Simulation summary

crystal; symmetry; theory; result
Bi4As3Se; Pm; r2SCAN+rVV10, quasi-harmonic to first order; "r²SCAN orientation-averaged coefficient of linear thermal expansion at room temperature 16.7 10⁻⁶/K; mean α_L (r²SCAN, 300–1000 K) 16.9 10⁻⁶/K; r2SCAN-calculated mean Grüneisen constant at room temperature 1.48; thermal pressure coefficient αK_T at room temperature calculated with r²SCAN 2.18 MPa/K"
PtZr3C; Cmcm; r²SCAN; minimum anti-site pair energy 3.85 eV